DFT results

Ho2CN2O2 (P-3m1, trigonal), at p = 20 GPa by PBEsol -> magnetic moment 1.14 Bohr magnetons per atom
Ni13Pd2 (P-1, triclinic), lattice fixed to that of Pd2Cu13 by HSE06 -> magnetic moment 0.87 Bohr magnetons per atom
VCa2O3 (Immm, orthorhombic) by r2SCAN -> magnetic moment 0.00 Bohr magnetons per atom
Pd7Co (Fm-3m, cubic), lattice fixed to that of CoFe7 by HSE06 -> magnetic moment 0.64 Bohr magnetons per atom
FeVMn4Ge2N2 (I422, tetragonal) by r2SCAN (remark: doubtful) -> magnetic moment 1.05 Bohr magnetons per atom
GaMn2Nb (Fm-3m, cubic), lattice fixed to that of MoMn2Ga by WC -> magnetic moment 0.50 Bohr magnetons per atom
C4H12Br4FeP (F-43m) by DD-RSH-CAM -> magnetic moment 0.23 Bohr magnetons per atom
SnMnAgTlBr6 (R3, rhombohedral) by MS2 -> magnetic moment 0.50 Bohr magnetons per atom
Sn2AgAuCo (P3m1, trigonal), spins antiparallel between neighbouring (10-11) planes by r2SCAN -> magnetic moment 0.00 Bohr magnetons per atom
ZnMn6Ge (P-6m2, hexagonal) by LDA -> magnetic moment 2.16 Bohr magnetons per atom
Cd2Fe3Ge (R-3m) by WC -> magnetic moment 1.04 Bohr magnetons per atom
PtNp (Cmcm, orthorhombic), (001) in-plane biaxial strain of +3%, no out-of-plane cell relaxation by r2SCAN -> magnetic moment 2.10 Bohr magnetons per atom